Simulation summary

1. Hf-Zr-Ti compound Hf6ZrTi2 [P6/mmm]: r2SCAN magnetic moment 0.00 μB per atom